Simulation summary

HSE06 on r2SCAN geometries predicts that an In atom (bonded to 6 O; 3.82 Å from the defect) at an O vacancy holding one H (charge -1; as H on metal; the missing O was bonded to 2 In and 1 Ga; nearest metals In at 1.8 Å, Ga at 2.1 Å, In at 2.4 Å, In at 3.5 Å and Ga at 3.5 Å) in amorphous InGaZnO4 (cooled at 270 K/ps) (remark: such values missed their lab check, which had only other elements; a learned potential made the glass; it may ionize in a larger cell; metals trap two of the electrons, and in HSE06 such forms are almost never as stable as charge +1) has a QCC C_Q for In-115 of 239 MHz.